bismuth in place of an titanium atom in amorphous Ti38B25N37, mean of the per-site values by DFT-r2SCAN (remark: not checked against measurements; a learned potential made the glass; other atoms move most in some hops; some hops end in hardly any well; sites were chosen for an easy hop of the host's atom) => barrier to hop into a neighbouring Ti vacancy 0.49 eV
boron in place of an titanium atom in amorphous Ti38B25N37, mean of the per-site values by DFT-r2SCAN (remark: not checked against measurements; a learned potential made the glass; some hops don't start from their lowest state; sites were chosen for an easy hop of the host's atom) => barrier to hop into a neighbouring Ti vacancy 0.82 eV
Ge on Ti's site in amorphous TiB2, mean over sites by PBEsol on r2SCAN geometries (remark: not checked against measurements; a learned potential made the glass; some hops end in hardly any well; other atoms move most in some hops; sites were chosen for an easy hop of the host's atom) => barrier to hop into a neighbouring Ti vacancy 0.65 eV
Bi on Ti's site in amorphous TiSi, mean over sites by RPBE on r2SCAN geometries (remark: not checked against measurements; a learned potential made the glass; some hops end in hardly any well; only 2 sites gave a value; sites were chosen for an easy hop of the host's atom) => barrier to hop into a neighbouring Ti vacancy 0.27 eV
beryllium in place of an titanium atom in amorphous Ti38B25N37, mean of the per-site values by DFT-r2SCAN (remark: not checked against measurements; a learned potential made the glass; some hops don't start from their lowest state; sites were chosen for an easy hop of the host's atom) => barrier to hop into a neighbouring Ti vacancy 0.21 eV